First-principles data

gaseous Al(NH2)2, name: diamidoaluminium by ωB97X-D3(BJ) -> Al(center)–N(ligand) distance 1.780 angstrom, N–Al–N interatomic angle 118 deg
gas-phase reaction Al(CH3)3 + SiH3NHSiH3 → Al(N(SiH3)2)(CH3)2 + CH4, second reactant: a molecular model of an imide bridge; surface modeled: silicon nitride by ωB97X-D3(BJ) -> d(Al–N) of the new bond in the first product 1.80 angstrom, Mayer bond order of the new Al-N bond in the first product 1.03, net atomic charge of Al in the first product by Hirshfeld partitioning 0.61 e, H-C distance (new bond, second product) 1.10 angstrom, H–C Mayer bond order in the second product (new bond) 1.00